Simulation summary

zinc-blende BN, Mg–C defect pair (Mg$_{B}$–C$_{N}$), charge -1, spin 1/2, about C3v symmetry, nucleus: B with 4 N at 1.56 to 1.57 Å, 2.71 Å from the atom with the most spin, mean of 3 alike; PBEsol on HSE06 geometries; isotropic component of the boron-11 hyperfine interaction: -0.04 MHz; axial part b of the boron-11 hyperfine tensor (where A∥ = a + 2b): 1.02 MHz; C$_{Q}$(¹¹B): 0.06 MHz; spin-up minus spin-down electron count in the atom's Voronoi cell: 0.000 electrons